With r2SCAN molecular dynamics, we obtain for one impact of a neutral 50 eV Ar atom on freestanding monolayer h-BN (incident at 30° from the normal, on a line that passes 1.61 Å from B at the top and 0.39 Å from N at the top, slab at 0 K) (remark: not checked against measurements; one trajectory, not a mean) a broken-bond count in the slab among the atoms that remain, after relaxation of 0.00.

With RPBE molecular dynamics, we obtain for one impact of a neutral 8 eV He atom on pristine tungsten (100) surface (incidence along the surface normal, lateral distance 1.29 Å to one W at the top and 1.64 Å to another W at the top, slab temperature 0 K) (remark: not checked against measurements; the slab relaxed to another structure in this functional; one trajectory, not a mean) a number of ruptured substrate bonds in the final configuration of 0.00.